First-principles data

Within r²SCAN, tetragonal Sc4HfGa5 [P4/mmm, No. 123] is found to have a Bader partial charge averaged over Sc sites of 1.32 e, a Bader partial charge averaged over Hf sites of 0.96 e and a Bader partial charge averaged over Ga sites of -1.25 e. tetragonal FeHfSbO6 [P42nm, No. 102] was studied in r2SCAN+U, where its Bader partial charge averaged over Fe sites equals 2.00 e, its Bader partial charge averaged over Hf sites equals 2.76 e, its Bader partial charge averaged over Sb sites equals 3.11 e and its Bader partial charge averaged over O sites equals -1.31 e. Within r2SCAN+rVV10, trigonal ZnS2O6F2 [P-3, No. 147] is found to have a Bader partial charge averaged over Zn sites of 1.52 e, a Bader partial charge averaged over S sites of 4.11 e, a Bader partial charge averaged over O sites of -1.38 e and a Bader partial charge averaged over F sites of -0.72 e. Within r²SCAN, tetragonal Hf2WIn [P4/mmm, No. 123] is found to have a Bader partial charge averaged over Hf sites of 1.17 e, a Bader partial charge averaged over W sites of -1.42 e and a Bader partial charge averaged over In sites of -0.93 e. tetragonal Hf10CuSb5 [I422, No. 97] was studied in r²SCAN, where its Bader partial charge averaged over Hf sites equals 0.97 e, its Bader partial charge averaged over Cu sites equals -1.33 e and its Bader partial charge averaged over Sb sites equals -1.68 e. Within r2SCAN+U, Na4Co7(PO4)6 [Cm] is found to have a Bader partial charge averaged over Na sites of 0.91 e, a Bader partial charge averaged over Co sites of 1.46 e, a Bader partial charge averaged over P sites of 3.86 e and a Bader partial charge averaged over O sites of -1.54 e. Ag3PuCl6 [R-3] was studied in r2SCAN+U, where its Bader partial charge averaged over Ag sites equals 0.64 e, its Bader partial charge averaged over Pu sites equals 2.05 e and its Bader partial charge averaged over Cl sites equals -0.66 e. monoclinic K2NaPmBr6 [P21/c, No. 14] was studied in r2SCAN+rVV10, where its Bader partial charge averaged over K sites equals 0.86 e, its Bader partial charge averaged over Na sites equals 0.88 e, its Bader partial charge averaged over Pm sites equals 2.04 e and its Bader partial charge averaged over Br sites equals -0.77 e. Within r²SCAN, monoclinic WMoRh4 [C2/m, No. 12] is found to have a Bader partial charge averaged over W sites of 0.92 e, a Bader partial charge averaged over Mo sites of 0.85 e and a Bader partial charge averaged over Rh sites of -0.44 e. Within r²SCAN, orthorhombic Ca2Co2SiC [Immm, No. 71] is found to have a Bader partial charge averaged over Ca sites of 1.39 e, a Bader partial charge averaged over Co sites of -0.52 e, a Bader partial charge averaged over Si sites of -0.40 e and a Bader partial charge averaged over C sites of -1.34 e. Within r²SCAN, Rb2KZn2F7 [I4/mmm] is found to have a Bader partial charge averaged over Rb sites of 0.90 e, a Bader partial charge averaged over K sites of 0.90 e, a Bader partial charge averaged over Zn sites of 1.51 e and a Bader partial charge averaged over F sites of -0.81 e. Within r2SCAN+rVV10, monoclinic InSn3Se6 [P21/m, No. 11] is found to have a Bader partial charge averaged over In sites of 1.11 e, a Bader partial charge averaged over Sn sites of 1.09 e and a Bader partial charge averaged over Se sites of -0.73 e. Within r²SCAN, tetragonal MgRhOsO6 [P42nm, No. 102] is found to have a Bader partial charge averaged over Mg sites of 1.77 e, a Bader partial charge averaged over Rh sites of 1.63 e, a Bader partial charge averaged over Os sites of 2.66 e and a Bader partial charge averaged over O sites of -1.01 e. Within r²SCAN, orthorhombic LaSn [Cmcm, No. 63] is found to have a Bader partial charge averaged over La sites of 1.29 e and a Bader partial charge averaged over Sn sites of -1.29 e. monoclinic Tl2Mn3Br8 [C2/m, No. 12] was studied in r2SCAN+U+rVV10, where its Bader partial charge averaged over Tl sites equals 0.71 e, its Bader partial charge averaged over Mn sites equals 1.36 e and its Bader partial charge averaged over Br sites equals -0.69 e. PbO2 [C2/m] was studied in r²SCAN, where its Bader partial charge averaged over Pb sites equals 2.16 e and its Bader partial charge averaged over O sites equals -1.08 e. tetragonal RbTl2NpF8 [I-4m2, No. 119] was studied in r2SCAN+U, where its Bader partial charge averaged over Rb sites equals 0.92 e, its Bader partial charge averaged over Tl sites equals 0.92 e, its Bader partial charge averaged over Np sites equals 3.06 e and its Bader partial charge averaged over F sites equals -0.73 e. Within r²SCAN, hexagonal Mg3IrPd2Ga3 [P-62m, No. 189] is found to have a Bader partial charge averaged over Mg sites of 1.60 e, a Bader partial charge averaged over Ir sites of -1.68 e, a Bader partial charge averaged over Pd sites of -1.58 e and a Bader partial charge averaged over Ga sites of 0.02 e. LaMn4Si2 [Cmmm] was studied in r²SCAN, where its Bader partial charge averaged over La sites equals 1.44 e, its Bader partial charge averaged over Mn sites equals 0.20 e and its Bader partial charge averaged over Si sites equals -1.12 e. MnCu8Zn2 [P-1] was studied in r²SCAN, where its Bader partial charge averaged over Mn sites equals 0.64 e, its Bader partial charge averaged over Cu sites equals -0.13 e and its Bader partial charge averaged over Zn sites equals 0.18 e. tetragonal YSbS [P4/nmm, No. 129] was studied in r²SCAN, where its Bader partial charge averaged over Y sites equals 1.93 e, its Bader partial charge averaged over Sb sites equals -0.52 e and its Bader partial charge averaged over S sites equals -1.42 e. Within r2SCAN+rVV10, BaCdSbI [R-3m] is found to have a Bader partial charge averaged over Ba sites of 1.40 e, a Bader partial charge averaged over Cd sites of 0.35 e, a Bader partial charge averaged over Sb sites of -1.02 e and a Bader partial charge averaged over I sites of -0.74 e. Within r²SCAN, monoclinic ZnSnGe2O6 [C2/c, No. 15] is found to have a Bader partial charge averaged over Zn sites of 1.38 e, a Bader partial charge averaged over Sn sites of 1.46 e, a Bader partial charge averaged over Ge sites of 2.52 e and a Bader partial charge averaged over O sites of -1.31 e. Within r²SCAN, orthorhombic Sc14ZrTi [Amm2, No. 38] is found to have a Bader partial charge averaged over Zr sites of -2.70 e and a Bader partial charge averaged over Ti sites of -1.90 e. orthorhombic Nd3Pd6Sb5 [Pmmn, No. 59] was studied in r²SCAN, where its Bader partial charge averaged over Nd sites equals 1.60 e, its Bader partial charge averaged over Pd sites equals -0.61 e and its Bader partial charge averaged over Sb sites equals -0.23 e. tetragonal K2ReOBr5 [I4mm, No. 107] was studied in r2SCAN+rVV10, where its Bader partial charge averaged over K sites equals 0.87 e, its Bader partial charge averaged over Re sites equals 1.83 e, its Bader partial charge averaged over O sites equals -0.77 e and its Bader partial charge averaged over Br sites equals -0.56 e. Cs4Ca3H10 [I4/mmm] was studied in r²SCAN, where its Bader partial charge averaged over Cs sites equals 0.76 e, its Bader partial charge averaged over Ca sites equals 1.51 e and its Bader partial charge averaged over H sites equals -0.76 e. Within r²SCAN, orthorhombic PrNiGa2 [Cmmm, No. 65] is found to have a Bader partial charge averaged over Pr sites of 1.51 e, a Bader partial charge averaged over Ni sites of -0.67 e and a Bader partial charge averaged over Ga sites of -0.42 e. Within r²SCAN, MgBeH4 [I41/amd] is found to have a Bader partial charge averaged over Mg sites of 1.72 e, a Bader partial charge averaged over Be sites of 1.64 e and a Bader partial charge averaged over H sites of -0.84 e. Within r²SCAN, orthorhombic TiSnO4 [Cmmm, No. 65] is found to have a Bader partial charge averaged over Ti sites of 2.40 e, a Bader partial charge averaged over Sn sites of 2.62 e and a Bader partial charge averaged over O sites of -1.25 e. rhombohedral Y4Ir3 [R-3m, No. 166] was studied in r²SCAN, where its Bader partial charge averaged over Y sites equals 1.60 e and its Bader partial charge averaged over Ir sites equals -2.14 e. orthorhombic Sc11Co4Al9 [Cmmm, No. 65] was studied in r²SCAN, where its Bader partial charge averaged over Sc sites equals 1.37 e, its Bader partial charge averaged over Co sites equals -1.78 e and its Bader partial charge averaged over Al sites equals -0.89 e.